Computed values

Crystal	Space group	System	Functional	Remark	Frequency below which phonons carry 50% of the heat [THz]	Phonon mean free path at 50% cumulative thermal conductivity [nm]
4H-SiC	P63mc	Ba on C's site, 4H polytype, hexagonal (h) C site, charge +2, 2 unpaired electrons, no free-carrier scattering, 1e20 defects/cm³, 300 K, relaxation-time approximation	HSE06 (partly with r2SCAN force constants) + T-matrix and Boltzmann transport	the same calculation in r2SCAN missed its lab check on dopants that give free carriers; the defect's scattering is probably a little low; leaves out scattering by the defect's spin or reorientation; from a small supercell, whose images affect the defect strongly	4.7	170
bixbyite In2O3	Ia-3	Se on O's site, charge +4, Se relaxed off the site, like an interstitial beside a vacancy, no free-carrier scattering, 1e20 defects/cm³, 300 K, relaxation-time approximation	PBEsol (partly with r2SCAN force constants) + T-matrix and Boltzmann transport	the same calculation in r2SCAN missed its lab check on dopants that give free carriers; the defect's scattering is probably a little low	1.1	130
monoclinic HfO$_2$	P2$_1$/c	interstitial arsenic atom, charge state +3, free-carrier scattering neglected, defect concentration 1 × 10²⁰ cm⁻³, T = 300 K, RTA	PBEsol (partly with r2SCAN force constants) + T-matrix and Boltzmann transport	the same calculation in r2SCAN missed its lab check on dopants that give free carriers; the defect's scattering is probably a little low; the host's anharmonic force constants fit less well than usual	1.9	43
InAs	-	chromium substitutional on indium, charge state +1, 2 unpaired electrons, free-carrier scattering neglected, defect concentration 1 × 10²⁰ cm⁻³, T = 300 K, RTA	PBEsol (partly with r2SCAN force constants) + T-matrix and Boltzmann transport	the same calculation in r2SCAN missed its lab check on dopants that give free carriers; the defect's scattering is probably a little low; leaves out scattering by the defect's spin or reorientation; the host's gap nearly or wholly closes in this functional; sensitive to a small gap between the defect's levels	0.92	340
ZnSe	-	arsenic substitutional on zinc, charge state +1, free-carrier scattering neglected, defect concentration 1 × 10²⁰ cm⁻³, T = 300 K, RTA	PBEsol (partly with r2SCAN force constants) + T-matrix and Boltzmann transport	the same calculation in r2SCAN missed its lab check on dopants that give free carriers; the defect's scattering is probably a little low; from a small supercell, whose images affect the defect strongly	1.2	75
cubic BN	-	interstitial magnesium atom, uncharged defects at 1E20/cm3, 300 K, relaxation-time approx.	r2SCAN + T-matrix and Boltzmann transport	this method missed its lab check	4.5	610
Ge	-	substitutional chromium, RTA at 300 K, 1×10^20 uncharged defects per cm³, each with 2 unpaired electrons	HSE06 (partly with r2SCAN force constants) + T-matrix and Boltzmann transport	the same calculation in r2SCAN missed its lab check; leaves out scattering by the defect's spin or reorientation; from a small supercell, whose images affect the defect strongly	1.1	650
ZnTe	-	germanium substitutional on zinc, uncharged defects at 1E20/cm3, 300 K, relaxation-time approx.	HSE06 (partly with r2SCAN force constants) + T-matrix and Boltzmann transport	the same calculation in r2SCAN missed its lab check; from a small supercell, whose images affect the defect strongly	1.6	66
C	Fd-3m	interstitial Cu, neutral, 1 unpaired electron, 1e20 defects/cm³, 300 K, relaxation-time approximation	r2SCAN + T-matrix and Boltzmann transport	this method missed its lab check; leaves out scattering by the defect's spin or reorientation; rough, as its electronic state depends on the k-points; rough, as an atom is too loosely held to be harmonic; the force constants are rough	3.8	1400
ZnO	-	boron substitutional on oxygen, RTA at 300 K, 1×10²⁰ cm⁻³ defects in the +3 charge state, B displaced on relaxation into an interstitial–vacancy-like pair, without phonon–carrier scattering	PBEsol (partly with r2SCAN force constants) + T-matrix and Boltzmann transport	the same calculation in r2SCAN missed its lab check on dopants that give free carriers; the defect's scattering is probably a little low; from a small supercell, whose images affect the defect strongly; the force constants are rough	1.5	82
baddeleyite (ZrO$_2$)	-	interstitial iron atom, charge state +3, 3 unpaired electrons, free-carrier scattering neglected, defect concentration 1 × 10²⁰ cm⁻³, T = 300 K, RTA	HSE06 (partly with r2SCAN force constants) + T-matrix and Boltzmann transport	the same calculation in r2SCAN missed its lab check on dopants that give free carriers; the defect's scattering is probably a little low; leaves out scattering by the defect's spin or reorientation; the host's anharmonic force constants fit less well than usual	2.7	25
MgO	Fm-3m	Re on Mg's site, charge -1, no free-carrier scattering, 1e20 defects/cm³, 300 K, relaxation-time approximation	r2SCAN + T-matrix and Boltzmann transport	this method missed its lab check on dopants that give free carriers; the defect's scattering is probably a little low	7.0	16
GaAs	-	chromium substitutional on gallium, RTA at 300 K, 1×10^20 uncharged defects per cm³, each with 3 unpaired electrons	PBEsol (partly with r2SCAN force constants) + T-matrix and Boltzmann transport	the same calculation in r2SCAN missed its lab check; leaves out scattering by the defect's spin or reorientation; rough, as its electronic state depends on the k-points	2.3	57
zincblende Ge$_{0.5}$Si$_{0.5}$	-	rhodium substitutional on silicon, ordered structure, neutral charge state, 2S = 1, defect density 1×10²⁰ cm⁻³, 300 K, relaxation-time approximation	PBEsol (partly with r2SCAN force constants) + T-matrix and Boltzmann transport	the same calculation in r2SCAN missed its lab check; leaves out scattering by the defect's spin or reorientation; rough, as its electronic state depends on the k-points; the real, disordered material conducts heat much less well	2.4	92
ZnInGaO$_4$	R3m	manganese substitutional on gallium, RTA solution at 300 K, ordered approximant, uncharged defects at 1 x 10^20/cm3, 4 unpaired e⁻ per defect	HSE06 (partly with r2SCAN force constants) + T-matrix and Boltzmann transport	the same calculation in r2SCAN missed its lab check; leaves out scattering by the defect's spin or reorientation; the real, disordered material conducts heat much less well	1.9	150